Simulation summary

Compound & Space group & Functional & Mixing enthalpy with respect to P312 RbMgAsCl6 and P312 RbMgAsBr6 [meV per atom] \\
\hline
triclinic RbMgAsBr5Cl & P1, no. 1 & DFT-LDA & -1.448 \\